First-principles data

| crystal | symmetry | method | result |
|---|---|---|---|
| RbNaAl2Te4 | P4/mcc | HSEsol | calculated minimum direct band gap 2.28 eV; density ρ 4.58 g/cc; formation energy ΔEcp relative to the most competing phases 13 meV per atom |
| monoclinic K3AgAl4O8 | P21 | r²SCAN+rVV10 | highest principal lattice thermal conductivity (LTC) at 300 K from an r2SCAN phonon BTE calculation 1.53 W/m-K |